DFT results

formula, space group, system, functional, remark, surface energy [J/m²]
tetragonal double perovskite Sr2GaSbO6(211) surface, -, -, r2SCAN+rVV10, may be polar, 1.7
Pd2NbAl(221) surface, "Fm-3m, cubic", -, r2SCAN, -, 1.8
RbNaCd3O4, Cm, (001) surface, r2SCAN, may be polar, 0.9
Dy2CO(001) surface, "C2/c, monoclinic", -, r2SCAN, -, 1.1
Zn2BeO3, Imm2, (100) surface, r2SCAN, -, 1.0
Y5AlTe4(310) surface, "I4/m, tetragonal", -, r2SCAN, -, 0.5
CdGeAsP(013) surface, "I212121, orthorhombic", -, r2SCAN, -, 0.7
YSc2O4, Cmcm, (023) surface, r2SCAN, -, 1.3
Zr4BN(130) surface, "Cmmm, orthorhombic", -, r2SCAN, -, 1.7
MgCdZn2S4(103) surface, "I-4, tetragonal", -, r2SCAN, -, 0.7
Nb2C, Pbcn, (010) surface, r2SCAN, -, 3.1
BaCu4As2, R-3m, (11-26) surface, r2SCAN+rVV10, -, 1.0
Pd3Bi2S2(001) surface, "C2/m, monoclinic", -, r2SCAN+rVV10, -, 0.5
TlBiP2Se6, P21/c, (10-3) surface, r2SCAN+rVV10, -, 0.3
SrAl2SiO3N2, P212121, (001) surface, r2SCAN, -, 1.5
TlAsO4(118) surface, "I41/a, tetragonal", -, r2SCAN+rVV10, -, 1.0
BaMn2As2, P-3m1, (10-11) surface, r2SCAN, -, 0.5
ZrSnS3(103) surface, "Pnma, orthorhombic", -, r2SCAN+rVV10, -, 0.3
CrB-type LaGa(010) surface, -, -, r2SCAN, -, 0.6
TiSn4O10(210) surface, "P-421m, tetragonal", -, r2SCAN+rVV10, -, 1.7
SrSn3Se4(111) surface, "Pm, monoclinic", -, r2SCAN+rVV10, -, 0.5
Cs2AgYBr6(100) surface, "I4/m, tetragonal", -, r2SCAN, -, 0.2
Na3InS3, C2/c, (100) surface, r2SCAN, -, 0.3
VNi2P3(102) surface, "Pmc21, orthorhombic", no spin, r2SCAN, -, 1.1